According to hybrid DFT (HSE06), a (110) slab of O4 Sn1 V1 in Cmmm (terminated by O over Sn, from the bulk band edges) has an electron affinity of 6.0 eV.
According to DFT (r2SCAN), the (001) surface of NaPTeO5 in P-1 (ending in O over Na) has a surface energy of 0.5 J/m2.